Simulation summary

Formula  System  Theory  Remark  Initial-state In 1s binding-energy shift (relative to its element's mean in the defect-free film) [eV]  Initial-state In 1s binding-energy shift (relative to the same atom without the defect) [eV]
amorphous InGaZnO4  In atom (bonded to 5 O; 3.88 Å from the defect) at interstitial H (charge -1; as H on metal; nearest metals Ga at 1.6 Å, Zn at 1.8 Å, Zn at 2.9 Å, Ga at 3.1 Å and Zn at 3.5 Å)  r2SCAN  not checked against measurements; a learned potential made the glass; usually not the lowest form at this charge; includes a lasting rearrangement of the glass; without the cell's charged background, about 0.2 eV higher per unit of positive charge; with the core hole its sign may differ  -0.05  -0.05
amorphous multicomponent oxide with In, Ga and Zn cations in a mole ratio of 3:1:1  In atom (bonded to 6 O; 3.53 Å from the defect) at an O vacancy holding one H (charge -1; as H on metal; the missing O was bonded to 2 In and 1 Ga; nearest metals Ga at 1.9 Å, In at 2.2 Å, In at 2.5 Å, In at 3.5 Å and In at 3.7 Å)  r2SCAN  not checked against measurements; a learned potential made the glass; it may ionize in a larger cell; metals trap two of the electrons, and in HSE06 such forms are almost never as stable as charge +1; without the cell's charged background, about 0.2 eV higher per unit of positive charge; with the core hole its sign may differ  -0.19  -0.11
indium gallium oxide (amorphous, 1 In per 1 Ga)  In atom (bonded to 5 O; to 6 O without the defect; 2.54 Å from the defect) at an O vacancy holding one H (charge +1; as H on metal; the missing O was bonded to 3 In and 1 Ga; nearest metals Ga at 1.9 Å, In at 2.2 Å, In at 2.5 Å, In at 2.8 Å and In at 3.2 Å)  r2SCAN  not checked against measurements; a learned potential made the glass; without the cell's charged background, about 0.2 eV higher per unit of positive charge; with the core hole its sign may differ  -0.06  0.23
amorphous multicomponent oxide with In, Ga and Zn cations in a mole ratio of 2:1:3  In atom (bonded to 5 O; to 6 O without the defect; 3.76 Å from the defect) at an O vacancy (charge 0; the missing O was bonded to 1 In, 1 Ga and 2 Zn; nearest metals Zn at 1.7 Å, In at 1.7 Å, Ga at 2.0 Å, Zn at 2.4 Å and Zn at 3.5 Å)  r2SCAN  not checked against measurements; a learned potential made the glass; it may ionize in a larger cell; includes a lasting rearrangement of the glass; with the core hole its sign may differ  0.48  0.06
amorphous In-Ga-Zn oxide (In:Ga:Zn = 4:2:3)  In atom (bonded to 6 O; 2.61 Å from the defect) at interstitial H (charge -1; as a hydroxyl; nearest metals In at 2.6 Å, In at 2.7 Å, In at 3.0 Å, Zn at 3.0 Å and In at 3.2 Å)  r2SCAN  not checked against measurements; a learned potential made the glass; metals trap two of the electrons, and in HSE06 such forms are almost never as stable as charge +1; without the cell's charged background, about 0.2 eV higher per unit of positive charge; with the core hole its sign may differ  -0.26  -0.10
amorphous In-Zn oxide (In:Zn = 1:1)  In atom (neighbours O at 2.11, 2.12, 2.15, 2.19, 2.24 and 2.36 Å; nearest metal In at 3.12 Å; 2.94 Å from the defect) at interstitial H (charge +1; as a hydroxyl; nearest metals Zn at 2.5 Å, Zn at 2.5 Å, In at 2.8 Å, In at 2.9 Å and In at 3.1 Å)  r2SCAN  not checked against measurements; a learned potential made the glass; without the cell's charged background, about 0.2 eV higher per unit of positive charge; with the core hole its sign may differ  -0.01  0.26
amorphous multicomponent oxide with In, Ga and Zn cations in a mole ratio of 4:1:1  In atom (bonded to 6 O; 3.57 Å from the defect) at interstitial H (charge +1; as a hydroxyl; nearest metals In at 2.6 Å, Zn at 2.6 Å, In at 2.7 Å, In at 2.8 Å and Ga at 3.2 Å)  r2SCAN  not checked against measurements; a learned potential made the glass; without the cell's charged background, about 0.2 eV higher per unit of positive charge; with the core hole its sign may differ  -0.41  0.01
amorphous In-Ga-Zn oxide (In:Ga:Zn = 5:1:6)  In atom (bonded to 5 O; 3.76 Å from the defect) at an O vacancy holding one H (charge -1; as H on metal; the missing O was bonded to 2 In and 2 Zn; nearest metals Zn at 2.0 Å, Zn at 2.1 Å, In at 2.1 Å, In at 2.3 Å and In at 3.7 Å)  r2SCAN  not checked against measurements; a learned potential made the glass; metals trap two of the electrons, and in HSE06 such forms are almost never as stable as charge +1; includes a lasting rearrangement of the glass; without the cell's charged background, about 0.2 eV higher per unit of positive charge; with the core hole its sign may differ  0.12  0.08
amorphous In-Ga-Zn oxide (In:Ga:Zn = 3:1:2)  In atom (bonded to 6 O; to 5 O without the defect; 3.85 Å from the defect) at an O vacancy holding one H (charge -1; as H on metal; the missing O was bonded to 2 In and 2 Zn; nearest metals In at 1.3 Å, In at 1.7 Å, In at 2.8 Å, Zn at 3.8 Å and Ga at 3.8 Å)  r2SCAN  not checked against measurements; a learned potential made the glass; metals trap two of the electrons, and in HSE06 such forms are almost never as stable as charge +1; without the cell's charged background, about 0.2 eV higher per unit of positive charge; with the core hole its sign may differ  -0.11  0.04
amorphous In-Ga-Zn oxide (In:Ga:Zn = 2:1:2)  In atom (bonded to 6 O; 3.83 Å from the defect) at interstitial H (charge -1; as H on metal; nearest metals In at 1.9 Å, In at 2.0 Å, Zn at 3.1 Å, Zn at 3.3 Å and Zn at 3.5 Å)  r2SCAN  not checked against measurements; a learned potential made the glass; usually not the lowest form at this charge; includes a lasting rearrangement of the glass; without the cell's charged background, about 0.2 eV higher per unit of positive charge; with the core hole its sign may differ  0.05  0.05
amorphous In2O3  In atom (neighbours O at 2.09, 2.12, 2.14, 2.22, 2.33 and 2.34 Å; nearest metal In at 3.37 Å; 2.57 Å from the defect) at interstitial H (charge +1; as a hydroxyl; nearest metals In at 2.5 Å, In at 2.6 Å, In at 2.7 Å, In at 2.8 Å and In at 3.0 Å)  r2SCAN  not checked against measurements; a learned potential made the glass; without the cell's charged background, about 0.2 eV higher per unit of positive charge; with the core hole its sign may differ  -0.04  0.31
amorphous In-Ga oxide (In:Ga = 3:1)  In atom (bonded to 5 O; 2.60 Å from the defect) at interstitial H (charge -1; as a hydroxyl; nearest metals In at 2.4 Å, In at 2.5 Å, In at 2.6 Å, Ga at 2.9 Å and In at 2.9 Å)  r2SCAN  not checked against measurements; a learned potential made the glass; it may ionize in a larger cell; metals trap two of the electrons, and in HSE06 such forms are almost never as stable as charge +1; without the cell's charged background, about 0.2 eV higher per unit of positive charge; with the core hole its sign may differ  -0.12  -0.10
indium zinc oxide (amorphous, 2 In per 1 Zn)  In atom (bonded to 5 O and 1 H; to 5 O without the defect; 2.08 Å from the defect) at an O vacancy holding one H (charge +1; as H on metal; the missing O was bonded to 3 In and 1 Zn; nearest metals Zn at 1.8 Å, In at 2.1 Å, In at 2.3 Å, In at 2.6 Å and In at 3.4 Å)  r2SCAN  not checked against measurements; a learned potential made the glass; without the cell's charged background, about 0.2 eV higher per unit of positive charge; with the core hole its sign may differ  0.12  0.19
amorphous multicomponent oxide with In, Ga and Zn cations in a mole ratio of 10:1:1  In atom (bonded to 6 O; 3.91 Å from the defect) at an O vacancy (charge +2; the missing O was bonded to 2 In and 1 Ga; nearest metals In at 2.0 Å, In at 2.2 Å, Ga at 2.3 Å, In at 3.6 Å and Zn at 3.8 Å)  r2SCAN  not checked against measurements; a learned potential made the glass; includes a lasting rearrangement of the glass; without the cell's charged background, about 0.2 eV higher per unit of positive charge; with the core hole its sign may differ  0.21  0.20
amorphous multicomponent oxide with In, Ga and Zn cations in a mole ratio of 2:1:1  In atom (bonded to 5 O; 3.50 Å from the defect) at an O vacancy holding one H (charge +1; as H on metal; the missing O was bonded to 2 In and 2 Zn; nearest metals Zn at 2.0 Å, In at 2.2 Å, In at 2.2 Å, Zn at 2.5 Å and Zn at 3.5 Å)  r2SCAN  not checked against measurements; a learned potential made the glass; without the cell's charged background, about 0.2 eV higher per unit of positive charge; with the core hole its sign may differ  0.42  0.08
amorphous In-Ga-Zn oxide (In:Ga:Zn = 1:3:2)  In atom (bonded to 5 O; to 6 O without the defect; 2.40 Å from the defect) at an O vacancy (charge +2; the missing O was bonded to 1 In, 1 Ga and 1 Zn; nearest metals In at 2.4 Å, Zn at 2.4 Å, Ga at 3.2 Å, Ga at 3.3 Å and In at 3.4 Å)  r2SCAN  not checked against measurements; a learned potential made the glass; includes a lasting rearrangement of the glass; without the cell's charged background, about 0.2 eV higher per unit of positive charge; with the core hole its sign may differ  0.16  0.31